DFT results

Mg2HfZrO6 in P4/mmm
functional: MACE-MPA-0 (machine-learned potential)
G_VRH: 56.41 GPa
E_VRH: 153.0 GPa
C11: 251.0 GPa
C12: 188.8 GPa
C13: 93.40 GPa
C33: 346.5 GPa